Calculated properties

1. unsupported 4-cation-layer (111) slab cleaved from ferroelectric o-ZrO2 (Pca21), polar axis c, 1×2 cell, with 1 × (O²⁻ added on the positive face and O²⁻ taken off on the negative face) per 92 Å² cell: r2SCAN+rVV10 (remark: not checked against measurements) average bond length in cation layer 1 from the positive polar surface 2.109 Å, average bond length in cation layer 2 from the positive polar surface 2.150 Å, average bond length in cation layer 3 from the positive polar surface 2.148 Å, average bond length in cation layer 4 from the positive polar surface 2.113 Å
2. a free-standing (111) film of 5 cation layers cut from monoclinic (P21/c) HfO2, with 2 H2O taken up on each face per 49 Å² cell: r2SCAN+rVV10 (remark: not checked against measurements) mean metal–ligand bond distance ⟨d⟩ in metal layer 1 numbered from the surface and averaged over the two faces 2.122 Å, mean metal–ligand bond distance ⟨d⟩ in metal layer 2 numbered from the surface and averaged over the two faces 2.121 Å, mean metal–ligand bond distance ⟨d⟩ in metal layer 3 numbered from the surface and averaged over the two faces 2.124 Å
3. a free-standing (111) film of 4 cation layers cut from polar orthorhombic (Pca21) Hf0.5Zr0.5O2, polar axis c, Hf and Zr in alternate planes, with 4 H2O taken up on each face and 1 × (H⁺ taken off on the positive face and H⁺ added on the negative face) per 45 Å² cell: r2SCAN+rVV10 (remark: not checked against measurements) average bond length in cation layer 1 from the positive polar surface 2.160 Å, average bond length in cation layer 2 from the positive polar surface 2.141 Å, average bond length in cation layer 3 from the positive polar surface 2.140 Å, average bond length in cation layer 4 from the positive polar surface 2.141 Å